{"formula": "InGaZnO4 with an amorphous structure", "case": "O atom (bonded to 3 In; 2.53 Å from the defect) at an O vacancy holding one H (charge +1; as H on metal; the missing O was bonded to 3 In and 1 Ga; nearest metals In at 1.9 Å, In at 2.1 Å, Ga at 2.4 Å, In at 2.4 Å and Ga at 3.3 Å)", "xc": "DFT (r2SCAN)", "remark": "not checked against measurements; a learned potential made the glass; includes a lasting rearrangement of the glass; without the cell's charged background, about 0.2 eV higher per unit of positive charge; with the core hole its sign may differ", "initial-state O 1s core-level shift (CLS) from the mean O binding energy in the defect-free film [eV]": -0.20, "O 1s binding energy shift without final-state effects, relative to the same atom in the absence of the defect [eV]": 0.22}
{"formula": "amorphous indium gallium zinc oxide with an atomic ratio of In:Ga:Zn = 1:1:4", "case": "O atom (of a hydroxyl; neighbours Zn at 2.05 Å (which has 4 O), Zn at 2.05 Å (4 O), Zn at 2.15 Å (4 O); H at 0.987 Å; 0.99 Å from the defect) at interstitial H (charge +1; as a hydroxyl; nearest metals Zn at 2.5 Å, Zn at 2.5 Å, Zn at 2.6 Å, Zn at 2.7 Å and Ga at 3.2 Å)", "xc": "DFT (r2SCAN)", "remark": "not checked against measurements; a learned potential made the glass; without the cell's charged background, about 0.2 eV higher per unit of positive charge; with the core hole its sign may differ", "initial-state O 1s core-level shift (CLS) from the mean O binding energy in the defect-free film [eV]": 1.13, "O 1s binding energy shift without final-state effects, relative to the same atom in the absence of the defect [eV]": 1.49}
{"formula": "amorphous indium gallium zinc oxide with an atomic ratio of In:Ga:Zn = 1:1:2", "case": "O atom (neighbours Ga at 1.88 Å (which has 5 O), In at 2.04 Å (5 O), In at 2.18 Å (4 O); 3.87 Å from the defect) at an O vacancy holding one H (charge -1; as H on metal; the missing O was bonded to 1 In, 1 Ga and 2 Zn; nearest metals In at 1.7 Å, In at 2.1 Å, Zn at 2.2 Å, Ga at 2.7 Å and Zn at 3.2 Å)", "xc": "DFT (r2SCAN)", "remark": "not checked against measurements; a learned potential made the glass; metals trap two of the electrons, and in HSE06 such forms are almost never as stable as charge +1; includes a lasting rearrangement of the glass; without the cell's charged background, about 0.2 eV higher per unit of positive charge; with the core hole its sign may differ", "initial-state O 1s core-level shift (CLS) from the mean O binding energy in the defect-free film [eV]": -0.40, "O 1s binding energy shift without final-state effects, relative to the same atom in the absence of the defect [eV]": -0.94}
{"formula": "amorphous In-Ga-Zn oxide (In:Ga:Zn = 2:1:2)", "case": "O atom (bonded to 1 In, 1 Ga and 2 Zn; 2.86 Å from the defect) at an O vacancy holding one H (charge -1; as H on metal; the missing O was bonded to 1 In, 1 Ga and 1 Zn; nearest metals Ga at 1.8 Å, Zn at 2.0 Å, In at 2.5 Å, Zn at 3.0 Å and Zn at 3.3 Å)", "xc": "DFT (r2SCAN)", "remark": "not checked against measurements; a learned potential made the glass; it may ionize in a larger cell; metals trap two of the electrons, and in HSE06 such forms are almost never as stable as charge +1; includes a lasting rearrangement of the glass; without the cell's charged background, about 0.2 eV higher per unit of positive charge; with the core hole its sign may differ", "initial-state O 1s core-level shift (CLS) from the mean O binding energy in the defect-free film [eV]": 0.36, "O 1s binding energy shift without final-state effects, relative to the same atom in the absence of the defect [eV]": 0.21}
{"formula": "amorphous indium gallium zinc oxide with an atomic ratio of In:Ga:Zn = 1:3:2", "case": "O atom (bonded to 1 In, 2 Ga and 1 Zn; 2.87 Å from the defect) at an O vacancy holding one H (charge -1; as H on metal; the missing O was bonded to 3 Ga and 1 Zn; nearest metals Ga at 2.0 Å, Ga at 2.2 Å, Ga at 2.4 Å, Zn at 2.4 Å and Ga at 3.0 Å)", "xc": "DFT (r2SCAN)", "remark": "not checked against measurements; a learned potential made the glass; it may ionize in a larger cell; metals trap two of the electrons, and in HSE06 such forms are almost never as stable as charge +1; includes a lasting rearrangement of the glass; without the cell's charged background, about 0.2 eV higher per unit of positive charge; with the core hole its sign may differ", "initial-state O 1s core-level shift (CLS) from the mean O binding energy in the defect-free film [eV]": -0.21, "O 1s binding energy shift without final-state effects, relative to the same atom in the absence of the defect [eV]": -0.07}
{"formula": "amorphous In-Ga-Zn oxide (In:Ga:Zn = 4:2:3)", "case": "O atom (bonded to 2 In and 2 Zn; 2.72 Å from the defect) at interstitial H (charge +1; as a hydroxyl; nearest metals Zn at 2.3 Å, Zn at 2.4 Å, Zn at 2.4 Å, In at 2.5 Å and Ga at 3.0 Å)", "xc": "DFT (r2SCAN)", "remark": "not checked against measurements; a learned potential made the glass; without the cell's charged background, about 0.2 eV higher per unit of positive charge; with the core hole its sign may differ", "initial-state O 1s core-level shift (CLS) from the mean O binding energy in the defect-free film [eV]": 0.55, "O 1s binding energy shift without final-state effects, relative to the same atom in the absence of the defect [eV]": 0.05}
{"formula": "Ga2O3 with an amorphous structure", "case": "O atom (bonded to 3 Ga; 3.02 Å from the defect) at an O vacancy (charge +2; the missing O was bonded to 3 Ga; nearest metals Ga at 2.2 Å, Ga at 2.4 Å, Ga at 2.7 Å, Ga at 3.4 Å and Ga at 3.5 Å)", "xc": "DFT (r2SCAN)", "remark": "not checked against measurements; a learned potential made the glass; without the cell's charged background, about 0.2 eV higher per unit of positive charge; with the core hole its sign may differ", "initial-state O 1s core-level shift (CLS) from the mean O binding energy in the defect-free film [eV]": -0.26, "O 1s binding energy shift without final-state effects, relative to the same atom in the absence of the defect [eV]": 0.07}